Computed values

We ran r2SCAN meta-GGA on Mo [Im-3m] (in shear on (001) along [100], other stresses relaxed) and found that its length of the most stretched Mo–Mo bond at 0% shear strain is 2.729 Å, its length of the most stretched Mo–Mo bond at 1.4% shear strain is 2.742 Å, its length of the most stretched Mo–Mo bond at 3.5% shear strain is 2.762 Å, its length of the most stretched Mo–Mo bond at 7% shear strain is 2.796 Å, its length of the most stretched Mo–Mo bond at 10.5% shear strain is 2.832 Å and its length of the most stretched Mo–Mo bond at 14% shear strain is 2.870 Å.